Computed values

- rhombohedral ordered Mg₀.₈Zn₀.₂O (space group No. 166), H on the O site (site 3 of 3), 1 in 20: SevenNet-l3i5 (machine-learned potential) substitution energy 4.91 eV
- cubic HfSiO₄ (space group No. 216), Ga on the Si site, 1 in 4: PBE substitution energy 5.84 eV
- α-Ga2O3 (space group R-3c), Zn substituting for Ga, 1 in 16: AM05 (remark: doubtful: it includes the strain energy of another functional's geometry) substitution energy 2.86 eV
- Mg3BN3 (space group P63/mmc), Si substituting for B, 1 in 8: PET-OMat-S (machine-learned potential) substitution energy 2.67 eV
- Mg3SSe2 (space group Imm2), In substituting for Mg (next to 1 S and 3 Se), 1 in 15: PET-OMat-S (machine-learned potential) substitution energy 2.24 eV
- rhombohedral Li₄Nb₃Ti (space group No. 166), Mn on the Li site (site 1 of 2), under -1% of biaxial strain in the (111) plane, 1 in 16: PET-OMat-S (machine-learned potential) substitution energy -1.82 eV
- TiTaNbC3 (space group P3m1), V substituting for Ta, 1 in 4: r2SCAN substitution energy 0.65 eV
- Ge6SiC (space group P3m1), B substituting for Ge (site 3 of 6), 1 in 24: MACE-MPA-0 (machine-learned potential) substitution energy 0.37 eV
- rhombohedral PbInTe₂ (space group No. 166), Zn on the In site, 1 in 7: PBE substitution energy 0.28 eV
- monoclinic ZnCd₂Te₃ (space group No. 8), In on the Zn site, 1 in 5: PBEsol substitution energy 0.97 eV
- Sc2InAl2N5 (space group R3m), Ge substituting for In, 1 in 4: PBE (remark: doubtful: it includes the strain energy of another functional's geometry) substitution energy 0.57 eV
- tetragonal SiZrO₄ (space group No. 119), Ta on the Zr site, under -3.6% of biaxial strain in the (001) plane (on the ordered crystal's own axes), 1 in 5: MACE-MPA-0 (machine-learned potential) substitution energy 0.95 eV
- BiSbTe3, Ti substituting for Sb in a sheet, 1 in 4: MACE-MPA-0 (machine-learned potential) substitution energy -1.10 eV
- rhombohedral NbKO₃ (space group No. 160), W on the Nb site, 1 in 7: r2SCAN (remark: doubtful) substitution energy 2.50 eV
- Ti2CTe2 (space group I4/mmm), P substituting for Te, 1 in 10: SevenNet-l3i5 (machine-learned potential) (remark: doubtful: it includes the strain energy of another functional's geometry) substitution energy 1.11 eV
- tetragonal TiLiO₂ (space group No. 123), H on the O site (next to 4 Li and 2 Ti), 1 in 16: PBEsol (remark: doubtful: it includes the strain energy of another functional's geometry) substitution energy 5.18 eV